Q: What does r²SCAN+rVV10 give for DyHS in P63/mmc (remark: 4f levels left out)?
A: The theoretical Kane energy EP of the lowest direct interband transition is 0.02 eV.

Task: estimate the r²SCAN+U result for Ca2FeOsO6 in P21/m.
Answer: theoretical Kane energy EP of the lowest direct interband transition 0.00 eV, theoretical absorption onset relative to the band gap 0.41 eV, birefringence at a wavelength of 589 nm 1.025 and 589 nm refractive index 2.55

Q: What does r²SCAN give for Ta2O3Cl3 in Cmmm (gap: HSE06, wavelength: 605, thickness: 500)?
A: The theoretical Kane energy EP of the lowest direct interband transition is 0.00 eV.

Q: What does r²SCAN give for CuHgSeI in Pmma?
A: The theoretical Kane energy EP of the lowest direct interband transition is 0.67 eV.

Q: What does r²SCAN+rVV10 give for BaCu2O4 in Cmmm?
A: The theoretical Kane energy EP of the lowest direct interband transition is 0.04 eV.

Task: estimate the r²SCAN+rVV10 result for KSbP2S6 in P21.
Answer: theoretical Kane energy EP of the lowest direct interband transition 0.00 eV

Task: estimate the r²SCAN result for B6O7N5H11 in P21 (gap: HSE06, wavelength: 589, thickness: 500).
Answer: theoretical Kane energy EP of the lowest direct interband transition 0.00 eV

Q: What does r²SCAN give for TiBr2 in P63/mmc?
A: The theoretical Kane energy EP of the lowest direct interband transition is 1.15 eV and the theoretical absorption onset relative to the band gap is 0.35 eV.

Task: estimate the r²SCAN result for Zn2Al3SiAsTe7 in Pm (gap: HSE06, wavelength: 193, thickness: 500).
Answer: theoretical Kane energy EP of the lowest direct interband transition 0.28 eV

Task: estimate the r²SCAN result for AlSbO4 in P2/c.
Answer: theoretical Kane energy EP of the lowest direct interband transition 1.35 eV

Task: estimate the r²SCAN+rVV10 result for ordered AgInTe1.5S0.5 in C2.
Answer: theoretical Kane energy EP of the lowest direct interband transition 2.71 eV

Task: estimate the r²SCAN+U result for CaCuO2 in Cmmm.
Answer: theoretical Kane energy EP of the lowest direct interband transition 0.00 eV, theoretical absorption onset relative to the band gap 0.49 eV, birefringence at a wavelength of 589 nm 2.908 and 589 nm refractive index 3.53

Task: estimate the r²SCAN+rVV10 result for KInSe in Pmn21 (gap: HSE06, wavelength: 589, thickness: 500).
Answer: theoretical Kane energy EP of the lowest direct interband transition 2.07 eV

Task: estimate the r²SCAN result for zinc-blende Ge0.5Si0.5 in F-43m.
Answer: theoretical Kane energy EP of the lowest direct interband transition 20.76 eV

Q: What does r²SCAN give for Ba2ZrO3(TeO3) in Cm?
A: The theoretical Kane energy EP of the lowest direct interband transition is 1.91 eV.

Q: What does r²SCAN give for ordered InTa0.5Nb0.5O3 in R3?
A: The theoretical Kane energy EP of the lowest direct interband transition is 0.01 eV.